hexagonal CaAuAs (space group #194) | DFT-PBE | E_f -0.87 eV/atom
Cs2Ag2TiSe4 (space group P42/mcm) | PET-MAD-S 1.6 (machine-learned potential) | VRH shear modulus G 13.36 GPa | modulus of elasticity (Hill average) 33.89 GPa | elastic stiffness coefficient c11 49.34 GPa | elastic stiffness coefficient c12 13.56 GPa | elastic stiffness coefficient c13 15.07 GPa | elastic stiffness coefficient c33 35.49 GPa